First-principles data

* tetragonal KTlCl2 (space group P4/mmm), Sr incorporated on the K sublattice, 1 of 8 replaced: r2SCAN substitution energy 0.01 eV
* tetragonal Hf2Sb (space group I4/mmm): PBEsol volume 21.1 Å³/atom
* (010)-oriented orthorhombic ordered Cd0.5Zn0.5O surface (space group Pna21), film thickness 3.4 Å: r2SCAN surface energy 0.88 J/m2
* rhombohedral CaGe2P2 (space group R-3m), neutral Ar interstitial, 35 atoms/cell: rVV10 density of states within about 0.4 eV of the Fermi level 0.117 states/eV per atom
* monoclinic Rb3Tl3Cl2Br4 (space group Cm): LDA (remark: doubtful: it includes the strain energy of another functional's geometry) energy of mixing from Tl3ClBr2 and Rb3ClBr2 in the P-3m1 structure -3.379 meV/atom
* orthorhombic CN (space group Pnnm), Se incorporated on the N sublattice, 1 of 32 replaced: LDA (remark: doubtful: it includes the strain energy of another functional's geometry) substitution energy 9.73 eV
* (110)-oriented orthorhombic MgLa2O4 surface (space group Cmce), film thickness 5.0 Å: LDA ionization energy 4.68 eV
* monoclinic Ga2Al2PAs3 (space group Cm), neutral Ga vacancy (site 3 of 3), 32-atom cell, chemical potentials of the pure elements: MS0 (remark: doubtful: it includes the strain energy of another functional's geometry) defect formation energy 4.10 eV
* Zr2MnIr2NiAl2 (space group P-4m2), Mo substituting for Zr, 1 in 8: HSE06 (remark: doubtful: it includes the strain energy of another functional's geometry) substitution energy 1.46 eV
* (101)-oriented tetragonal Tl2PtCl4Br2 surface (space group I4/mmm), film thickness 17.1 Å: HISS ionization energy 7.82 eV
* ScAuIn (space group P63/mmc): PBEsol density of states within about 0.2 eV of the Fermi level 0.488 states/eV per atom, shear modulus (Hill average) 32.81 GPa, Young's modulus (Hill average) 88.69 GPa, elastic constant C11 158.4 GPa, elastic constant C12 97.57 GPa, elastic constant C13 53.63 GPa
* (110)-oriented tetragonal TaCu2Al surface (space group P4mm), film thickness 6.0 Å: PBEsol density of states within about 0.2 eV of the Fermi level 0.632 states/eV per atom